First-principles data

In the lab, CoSi (P213) shows a work function of 4.87 eV (polycrystal). When a (100)-oriented surface of CoSi [#198] (outer planes as cut: Co/Si/CoSi/Co at depths of 0.0/0.1/0.9/2.2 Å) is calculated with optB88-vdW//rev-vdW-DF2 (remark: not checked against measurements), the E_vac − EF is 4.79 eV.

We ran r2SCAN+rVV10 on Ir(111), with a quarter layer of O in fcc hollows (2×2) and found that its E_vac − EF is 5.76 eV.

In experiments on Al (Fm-3m), the work function is 4.08 eV (approximate, electrode metal). When the (775) surface of Al [Fm-3m] (unreconstructed, vicinal to (111)) is calculated with r2SCAN+rVV10 on rescaled PBEsol geometries (remark: not checked against measurements), the E_vac − EF is 4.15 eV.

When bare ZrN(100) is calculated with RPBE (remark: the program warned about an electronic state), the E_vac − EF is 2.16 eV.